Calculated properties

Within MACE-MPA-0 (machine-learned potential), monoclinic Pb3Ge2HgTe6 (space group C2/m, monoclinic) is found to have a VRH shear modulus G of 16.04 GPa, a modulus of elasticity (Hill average) of 42.15 GPa, a Poisson's ratio from the Hill-averaged bulk and shear moduli of 0.314, a speed of sound (longitudinal, polycrystalline) of 2.787 km s⁻¹, a transverse acoustic velocity v_T in polycrystalline form of 1.453 km s⁻¹ and a Debye characteristic temperature from elastic data of 153.2 K.